DFT results

r²SCAN run on FeP2Ta6 [#189] finished: E_f = -0.46 eV atom⁻¹
r²SCAN+rVV10 run on V7Ni [I4/mmm] finished: density of states within about 0.2 eV of the Fermi energy = 0.910 states/eV per atom
GGA-PBEsol run on Co4Ga [#87], -1.2% equibiaxial strain in (001) finished: unit-cell edge length a = 5.480 Å, c-axis length = 3.574 Å, crystallographic density Dx = 9.454 g/cm³, mean nearest-neighbour (NN) spacing = 2.406 Å, d_min(Ga–first shell) = 2.470 Å, d_max from Ga to its first coordination shell = 2.495 Å
GGA-PBEsol run on InCoF6 [R-3] (remark: doubtful: the average over energy may be far from the value at the Fermi level itself, and can even change the other way) finished: density of states within about 0.2 eV of the Fermi energy = 0.780 states/eV per atom